Ag3Cu3In2 (Pmm2); PW91; mean density of states in a window of roughly ±0.4 eV centred on EF: 0.302 states/eV per atom
Y₃Hf₃CoHg₂ (Amm2); r2SCAN; mean density of states in a window of roughly ±0.4 eV centred on EF: 1.051 states/eV per atom
Pt₂S₂SeTe (P3m1), substitutional Sb on the Se site (SbSe), 1 in every 4 substituted; r2SCAN+rVV10; mean density of states in a window of roughly ±0.4 eV centred on EF: 0.215 states/eV per atom
δ-titanium(II) hydride, substitutional F on the H site (FH), 1 in every 16 substituted; LDA; mean density of states in a window of roughly ±0.4 eV centred on EF: 0.548 states/eV per atom
Zr₆CoAlGa (P-6); PBE; mean density of states in a window of roughly ±0.4 eV centred on EF: 1.034 states/eV per atom
PdNi₃Si₄ (P2₁/m); PBE; mean density of states in a window of roughly ±0.4 eV centred on EF: 0.308 states/eV per atom
NbTi3C4 (R-3m), Cl substituting for C (next to 6 Ti), 1 in 16; PBE; mean density of states in a window of roughly ±0.4 eV centred on EF: 0.306 states/eV per atom
Ge₂SbGaTe₅ (P3m1); r2SCAN+rVV10; mean density of states in a window of roughly ±0.4 eV centred on EF: 0.344 states/eV per atom
Nb₃TiN₄ (P-6m2), substitutional C on the N site (CN) (next to 6 Nb), with 25% carbon; WC; mean density of states in a window of roughly ±0.4 eV centred on EF: 0.526 states/eV per atom
AlB2-type niobium diboride (P6/mmm), neutral Nb monovacancy (VNb), simulation box of 24 atoms; SCAN; mean density of states in a window of roughly ±0.4 eV centred on EF: 0.234 states/eV per atom
NbMoSe4 (Cm), neutral Nb vacancy, 36-atom cell; GFN1-xTB (tight binding); mean density of states in a window of roughly ±0.4 eV centred on EF: 0.805 states/eV per atom
Ag₂Zn (I4/mmm), substitutional In on the Zn site (InZn), 1 in every 9 substituted; PBE; mean density of states in a window of roughly ±0.4 eV centred on EF: 0.283 states/eV per atom
SrCaZrRuO6 (I-4); PBE; mean density of states in a window of roughly ±0.4 eV centred on EF: 0.284 states/eV per atom; spin polarization near the Fermi level: -73.63 %; largest local spin magnetic moment μ_spin: 1.414 μ_B
TaTi₃Si₄ (Pmmm), neutral Ti monovacancy (VTi) (site 1 of 3), simulation box of 32 atoms; PBEsol; mean density of states in a window of roughly ±0.4 eV centred on EF: 0.591 states/eV per atom
CaCuP (P63/mmc), neutral Ca vacancy, 24-atom cell; r2SCAN+D3(BJ); mean density of states in a window of roughly ±0.4 eV centred on EF: 0.202 states/eV per atom
Hf₆NiSb₂ (P31m), substitutional In on the Sb site (InSb), 1 in every 6 substituted; PBE; mean density of states in a window of roughly ±0.4 eV centred on EF: 0.721 states/eV per atom
Nb₃CN₂ (P-6m2); LDA; mean density of states in a window of roughly ±0.4 eV centred on EF: 0.387 states/eV per atom
NaAlSi (P4/nmm), substitutional Mg on the Na site (MgNa), with 6.25% magnesium; LDA; mean density of states in a window of roughly ±0.4 eV centred on EF: 0.180 states/eV per atom
ZrNbO₄ (P-4m2); PW91 (remark: doubtful); mean density of states in a window of roughly ±0.4 eV centred on EF: 0.507 states/eV per atom
A15 Ta₃Sb; LAK; mean density of states in a window of roughly ±0.4 eV centred on EF: 0.402 states/eV per atom
V₃BiSb (R-3m); PBEsol; mean density of states in a window of roughly ±0.4 eV centred on EF: 0.935 states/eV per atom
Ti₃Cr₃Al₂C₄ (P3m1); LDA; mean density of states in a window of roughly ±0.4 eV centred on EF: 0.703 states/eV per atom; spin polarization near the Fermi level: 19.46 %; largest local spin magnetic moment μ_spin: 1.075 μ_B
fluorite-type Al2Cu (Fm-3m), Ge substituting for Al, 12.5% Ge; TPSS (remark: doubtful); mean density of states in a window of roughly ±0.4 eV centred on EF: 0.296 states/eV per atom
Heusler LiIrGa₂, substitutional Sn on the Ga site (SnGa), 1 in every 16 substituted; r2SCAN; mean density of states in a window of roughly ±0.4 eV centred on EF: 0.366 states/eV per atom
iron monoselenide (P4/nmm); LDA (VWN) (remark: doubtful: a missing or small moment may come from starting with too little spin, or none); mean density of states in a window of roughly ±0.4 eV centred on EF: 0.799 states/eV per atom
Mo3ReS8 (Pmm2), V substituting for Mo (site 1 of 3), 1 in 6; r2SCAN+rVV10; mean density of states in a window of roughly ±0.4 eV centred on EF: 0.241 states/eV per atom
Sr₂Sc₂CAs₂ (P-6m2); r2SCAN; mean density of states in a window of roughly ±0.4 eV centred on EF: 0.353 states/eV per atom
Mg₂CdAs₂ (P-4m2), substitutional Ag on the Mg site (AgMg), with 25% silver; PBE; mean density of states in a window of roughly ±0.4 eV centred on EF: 0.230 states/eV per atom
Be5Sc (P6/mmm); r2SCAN; mean density of states in a window of roughly ±0.4 eV centred on EF: 0.244 states/eV per atom
GeSi₃C₃Sn (R3m), neutral Si monovacancy (VSi) (site 3 of 3), simulation box of 32 atoms; PBE; mean density of states in a window of roughly ±0.4 eV centred on EF: 0.141 states/eV per atom
tungsten mononitride (P6₃mc), neutral N self-interstitial (Nᵢ), simulation box of 36 atoms; PBEsol; mean density of states in a window of roughly ±0.4 eV centred on EF: 0.524 states/eV per atom
Be4NiSi (F-43m), neutral Ni vacancy, 24-atom cell; r2SCAN; mean density of states in a window of roughly ±0.4 eV centred on EF: 0.209 states/eV per atom